DFT results

At the PET-MAD-S 1.6 (machine-learned potential) level, C$_{4}$GeSi$_{3}$ [Cm, #8] (Cm order with 42% unlike pairs) shows a formation energy of -0.16 eV per atom. At the MACE-MPA-0 (machine-learned potential) level, CoNb$_{4}$PtW$_{2}$ [R$\bar{3}$m, #166] shows an elastic constant C44 of 56.42 GPa, a Poisson's ratio (Hill average) of 0.373, a longitudinal speed of sound in a polycrystal of 4.913 km/s, a transverse speed of sound in a polycrystal of 2.210 km/s and an elastic Debye temperature of 292.0 K. At the MS-PBEl level, Ag [Fm-3m] (-1.5% biaxial strain in the (111) plane) shows a density of states within about 0.2 eV of the Fermi level of 0.259 states/eV per atom and a mean Fermi velocity of 14.42 10⁵ m/s. At the PET-OMat-S+D3(BJ) (machine-learned potential) level, AlGa$_{2}$In$_{2}$Sb$_{5}$ [C222, #21] shows a longitudinal speed of sound in a polycrystal of 3.798 km/s, a transverse speed of sound in a polycrystal of 2.071 km/s and an elastic Debye temperature of 218.3 K.